First-principles data

LDA predicts that Si₅Ge₃ (P-43m, cubic) (at 2 GPa) has a lowest zone-centre optic mode frequency (negative when imaginary) of 94.76 cm^-1.